* tetragonal LiAgI2 (I4_1/amd): a fit to the RPA's screening (on r2SCAN's bands) inverse range of the screening 1.20 Å⁻¹
* hexagonal EuOs3B2 (P6/mmm): r²SCAN shear modulus 119 GPa, Young's modulus 309 GPa